magnesium iron oxide (Mg2FeO4) (space group Fddd), neutral native O interstitial (O_i), 28-atom cell by PBEsol (remark: doubtful: it relaxed to a cell whose proportions differ from the given one's by over 8%) -> density of states within about 0.4 eV of the Fermi energy 0.381 states/eV per atom, DOS spin polarization near E_F 81.49 %, net spin magnetisation per cell 16 μ_B, largest local magnetic moment (spin contribution) 3.193 μ_B
Sn2Si6C7Ge (space group Cm), As replacing C (As_C) (site 2 of 7), 1 in 14 by r2SCAN+SOC -> density of states within about 0.4 eV of the Fermi energy 0.104 states/eV per atom
D011 nickel trialuminide, Si replacing Ni (Si_Ni), 1 in 8 by PBEsol -> density of states within about 0.4 eV of the Fermi energy 0.278 states/eV per atom
Zr-Cu-Ga compound ZrCuGa (space group F-43m), neutral vacant Zr site (Va_Zr), 48-atom cell by r²SCAN -> density of states within about 0.4 eV of the Fermi energy 0.460 states/eV per atom
barium lanthanum iron oxide (Ba2LaFe3O9) (space group P-3m1), neutral vacant Fe site (Va_Fe) (site 1 of 2), 45-atom cell by r²SCAN -> density of states within about 0.4 eV of the Fermi energy 0.112 states/eV per atom, DOS spin polarization near E_F 40.54 %, net spin magnetisation per cell 31 μ_B, largest local magnetic moment (spin contribution) 3.488 μ_B
Cu3AsS4 (space group P-43m), In replacing Cu (In_Cu), 1 in 12 by r²SCAN -> density of states within about 0.4 eV of the Fermi energy 0.332 states/eV per atom
ordered HfSb0.5As0.25P0.25 (space group P-3m1), neutral antisite As on the P sublattice (As_P), 32-atom cell by PBEsol -> density of states within about 0.4 eV of the Fermi energy 0.248 states/eV per atom
Ga3Al3NAs5 (space group Pm), neutral antisite Ga on the Al sublattice (Ga_Al) (next to 1 N), 24-atom cell by r2SCAN+D3(BJ) -> density of states within about 0.4 eV of the Fermi energy 0.017 states/eV per atom
HfTiNi8 (space group P4/m) by LDA -> density of states within about 0.4 eV of the Fermi energy 1.099 states/eV per atom
ordered TiPtSe2.5Te1.5 (space group P3m1) by r2SCAN+D3(BJ) -> density of states within about 0.4 eV of the Fermi energy 0.446 states/eV per atom, DOS spin polarization near E_F 16.63 %, largest local magnetic moment (spin contribution) 0.219 μ_B
NbMo4 (space group I4/m) by LDA -> density of states within about 0.4 eV of the Fermi energy 0.558 states/eV per atom
Ta3AlB8 (space group P6/mmm), neutral O interstitial, 48-atom cell by optB86b-vdW -> density of states within about 0.4 eV of the Fermi energy 0.232 states/eV per atom
TiNb3CN3 (space group Pm-3m), neutral vacant C site (Va_C), 32-atom cell by PBEsol -> density of states within about 0.4 eV of the Fermi energy 0.454 states/eV per atom
Sn2Pt3S3Se7 (space group P3m1) by HSE12s -> density of states within about 0.4 eV of the Fermi energy 0.069 states/eV per atom
Ni2Ge (space group P63/mmc) by MGGAC -> density of states within about 0.4 eV of the Fermi energy 0.537 states/eV per atom
La-Pd-Ga compound LaPd4Ga (space group Cmmm), Sn replacing Ga (Sn_Ga), 25% Sn by TM -> density of states within about 0.4 eV of the Fermi energy 0.396 states/eV per atom